According to DFT-PBEsol, LuPdSn (space group P-62m) has a heat of formation of -0.9 eV/atom.

At the r²SCAN+rVV10 level, PtNi2Co3 (space group P4/mmm) shows a heat of formation of 0.0 eV/atom.

According to DFT-r2SCAN, La2RuCu3 (space group R-3m) has a heat of formation of -0.2 eV/atom.

According to PET-MAD-S 1.6 (machine-learned potential), Ra2AsI (space group R-3m) has a heat of formation of -1.6 eV/atom.

At the DFT-r2SCAN level, PdSn (space group P6_3/mmc) shows a heat of formation of -0.5 eV/atom.

At the PET-OMAD-S (machine-learned potential) level, AgAl5 (space group Pmmm) shows a heat of formation of 0.0 eV/atom.

At the DFT-r2SCAN level, LaHg3Al (space group I4mm) shows a heat of formation of -0.4 eV/atom.

At the MS2 level, HfNb2Si6 (space group C222) shows a heat of formation of -0.4 eV/atom.

According to DFT-PBEsol, InGaSb2 (space group P3m1) has a heat of formation of -0.1 eV/atom.

At the DFT-HSE06 level, ZrTaSi2 (space group P2_1/m) shows a heat of formation of -0.7 eV/atom.

At the DFT-r2SCAN level, La2Ag3Ga (space group Cm) shows a heat of formation of -0.4 eV/atom.

According to PBEsol+D3(BJ), GaAl3PSb3 (space group Cm) (remark: doubtful: it includes the strain energy of another functional's geometry) has a heat of formation of -0.1 eV/atom.

At the TPSS level, Hf2WSb (space group P4/mmm) shows a heat of formation of -0.2 eV/atom.

At the DFT (LDA) level, Sc2ZnAl3 (space group R-3m) shows a heat of formation of -0.5 eV/atom.

According to DFT-r2SCAN, Hf3Zn2CdGa6 (space group C2/m) has a heat of formation of -0.4 eV/atom.

At the DFT-PBEsol level, WCo (space group P4/mmm) shows a heat of formation of 0.0 eV/atom.